r²SCAN molecular dynamics run on clean Si(100)-p(2×2) buckled-dimer surface after addition of 1.7 Cl atoms per nm², recoil ejection of SiCl from the surface, kick along the outward normal to the group SiCl as a whole, which has 3 Si-Si bonds to the surface and whose Si lies 1.93 Å below the highest atom, 1.18 nm² cell at 0 K, one trajectory after a recoil of 9.227 eV finished: maximum retarding force on the recoiling SiCl fragment = 4.54 eV/Å, SiCl rise at max. force = 1.09 angstrom, emission angle θ with respect to the surface normal as the SiCl comes clear = 28 deg, lateral center-of-mass kinetic energy of SiCl upon detachment from the surface = 0.16 eV, rovibrational kinetic energy of SiCl as it clears the surface = 0.54 eV, kinetic energy E_k of the slab as the SiCl comes free of the surface = 1.05 eV